DFT results

[r2SCAN] cubic molybdenum iridium nitride Mo3IrN (space group Pm-3m, no. 221), lattice parameters set to Cr3IrN values: density of states within about 0.2 eV of the Fermi level = 0.698 states/eV per atom, shear modulus (Hill average) = 276.0 GPa, Young's modulus (Hill average) = 717.1 GPa, elastic constant C11 = 1112 GPa, elastic constant C12 = 335.1 GPa, elastic constant C44 = 218.9 GPa
[r2SCAN] Y3Ir (space group Cmcm): volume = 27.2 Å³/atom